Computed values

crystal, system, theory, remark, result
gas-phase dissociative ionization e⁻ + MoCl2(NMe2) → MoCl2⁺ + NMe2 + 2 e⁻, -, CCSD(T)//ωB97X-D3(BJ), not checked against measurements, thermodynamic energy threshold E_thr at 0 K 12.14 eV
"AlN (wurtzite), B content 12.5% and Gd content 12.5% of cation sites", "stress-free, one quasi-random Al36B6Gd6N48 cell, single domain", DFT-HSE06, the same calculation in r2SCAN+rVV10 missed its lab check, "d33 9.0 pm/V; d31 -4.0 pm/V; d15 -5.2 pm/V; effective d33,f of a film clamped by its substrate, along c 5.57 pm/V"
a-Si3N4 with 4.3 NH2/nm² and 4.3 NH/nm², "reaction N-H* + HfCpCl3 → N-HfCl3* + CpH (HfCpCl3 = trichloro(cyclopentadienyl)hafnium), 1.16 nm² cell", r2SCAN+rVV10, not checked against measurements; its edge-sharing tetrahedra may be unusually reactive; one patch of a glass that a learned potential made; the slab has a lower form, energy change of reaction from isolated reactants to adsorbed products -0.71 eV; energy of the separated products relative to the separated reactants -0.25 eV; desorption energy E_des of the gas-phase product 0.47 eV
amorphous InGaZnO4 with 6.9 OH per nm², "reaction O-H* + O-SiH3* → (O)2SiH2* + H2 (later ligand exchange; following O-H* + SiH3(NiPr2) → O-SiH3* + HNiPr2; the grafted Si is bonded to one O of the surface), 1.16 nm² cell", ωB97M-V//r2SCAN+rVV10, r2SCAN+rVV10 missed its lab check on barriers; a higher saddle may lie on the way; may be largely strain; one patch of a glass that a learned potential made, E_act 1.31 eV; backward barrier from the adsorbed products 2.10 eV
"I-covered Al(111) at a coverage of 3.6 I atoms/nm², starting from the clean surface", "reaction I(g) → I(surface), 0.83 nm² cell", r2SCAN+rVV10, this method missed its lab check, mean ΔE_rxn from zero up to this coverage -2.52 eV
"CH4 on Ni-terminated δ-Ni2Si(100), axes b < a < c", -, rev-vdW-DF2, -, max. C-H bond length (adsorbate) 1.12 Å
Nb(110) with 4.9 Cl per nm² on its terrace, "etch step *NbO + *Cl → NbOCl(g) (the Nb is an adatom, and takes Cl from the terrace), 1.23 nm² cell", rev-vdW-DF2//r2SCAN+rVV10, not checked against measurements; the open-shell product is less sure; the saddle may be that of another motion, "max_(i<j) (Ej − Ei) along the reaction path, including desorption 5.46 eV"
amorphous In-Zn-O with In:Zn = 2:1, "O atom (bonded to 2 In and 2 Zn; 3.43 Å from the defect) at an O vacancy holding two H (charge +2; as one H on metal and a hydroxyl; the missing O was bonded to 2 In and 2 Zn; nearest metals In at 2.0 Å, Zn at 2.1 Å, In at 2.7 Å, Zn at 3.3 Å and Zn at 3.4 Å)", HSE06 on r2SCAN geometries, such values missed their lab check; a learned potential made the glass, electric quadrupole coupling constant C_Q of the O-17 nucleus 3.03 MHz